BaSr2MgTe4 (space group P2/m) | rMS-RPBEl | formation enthalpy: -1.51 eV atom⁻¹